a-InGaZnO$_4$ model prepared by cooling at 270 K/ps, O atom (neighbours Ga at 1.87 Å (which has 4 O), Zn at 2.04 Å (3 O), Zn at 2.06 Å (4 O), In at 2.18 Å (6 O); 2.69 Å from the defect) at interstitial H (charge -1; as H on metal; nearest metals Zn at 1.6 Å, Zn at 2.0 Å, In at 2.7 Å, Ga at 2.8 Å and Zn at 3.1 Å) by HSE06 ΔSCF on r²SCAN geometries (remark: not checked against measurements; a learned potential made the glass; usually not the lowest form at this charge; includes a lasting rearrangement of the glass; without the cell's charged background, about 0.2 eV higher per unit of positive charge) → O 1s binding energy relative to the average for oxygen in the defect-free film -0.14 eV